Computed values

With r²SCAN ΔSCF on r²SCAN+rVV10 geometries, we obtain for a surface Ta atom (bonded to 3 N, and to Cl and Mo of the adsorbate; 0.1 Å above the adsorbate-free surface's top heavy atom) beside reacted MoCl5 (split into Cl2Mo (on Ta) and 3 × Cl (on Ta)) on bare θ-TaN(0001), ending in Ta (coverage 1.12 per nm²) (remark: its lab check passed, but had no case like this; the surface is metastable, as it has a lower form; its calibration, in a metal, may not carry over; other products may be lower) a Ta 4f7/2 binding energy (referenced to the Fermi level, calibrated to one measured line) of 22.86 eV.
Calculations on a surface Ta atom (bonded to 10 Ta, and to Si of the adsorbate; level with the adsorbate-free surface's top heavy atom) beside reacted SiMe3Cl (split into C3H9Si (on Ta) and Cl (on Ta)) on adsorbate-free Ta(110) (coverage 0.81 per nm²) with PBEsol ΔSCF on r²SCAN+rVV10 geometries (remark: its lab check passed, but had no case like this; other products may be lower) yield a Ta 4f7/2 binding energy (referenced to the Fermi level, calibrated to one measured line) of 21.85 eV and a binding energy offset of the tantalum 4f7/2 photoemission peak from the substrate's own peak of 0.29 eV.